First-principles data

compound; symmetry; system; method; electron work function [eV]
Mg₂ZnZr₂; -; thin film exposing the (001) face, about 10 Å thick (on the ordered crystal's own axes); DFT-HSE06; 2.8
hexagonal Cu₃Si₂Sr; P6₃/mmc, No. 194; (101̄0)-oriented surface, 10.4 Å film; vdW-DF-cx; 3.7